Compound & Symmetry & System & Theory & Remark & Energy of formation [eV] \\
\hline
Sr2PtPd3Ga4 & P-4m2 & neutral Ga vacancy (site 3 of 3), 30-atom cell, from the pure elements & r2SCAN & - & 1.66 \\
NiPt$_9$Si$_5$ & I$\bar{4}$m2, tetragonal & neutral interstitial H, 30 atoms per supercell, pure elements as reference & PBEsol & - & 1.10 \\
Ga$_2$AgSc$_2$ & P4/mbm, tetragonal & neutral interstitial H, 30 atoms per supercell, pure elements as reference & PET-OMAD-S (machine-learned potential) & - & -0.56 \\
AlZn$_5$Ag$_2$ & I4/mmm, tetragonal & neutral missing Zn atom (next to 4 Ag and 8 Zn), 32 atoms per supercell, pure elements as reference & HSE06 & doubtful: it includes the strain energy of another functional's geometry & 0.16 \\
NbW & P4/nmm & neutral Nb-on-W antisite, 32-atom cell, W-rich & vdW-DF3-opt2 & doubtful: it includes the strain energy of another functional's geometry & 0.16 \\
Hf$_3$S$_4$Te$_2$ & P3m1, trigonal & neutral missing Hf atom (site 3 of 3), 36 atoms per supercell, pure elements as reference & r²SCAN+D3(BJ) & doubtful: the cell, or its vacuum, may be too small for this result & 4.90 \\
Ga$_2$RuV$_5$ & P$\bar{4}$m2, tetragonal & neutral Ga-on-vanadium antisite (site 1 of 2), 32 atoms per supercell, pure elements as reference & BEEF-vdW & doubtful: it includes the strain energy of another functional's geometry & 0.46 \\
PtIr$_9$W$_2$ & P4/mmm, tetragonal & neutral missing Ir atom (site 1 of 4), 48 atoms per supercell, pure elements as reference & r2SCAN & - & 1.99 \\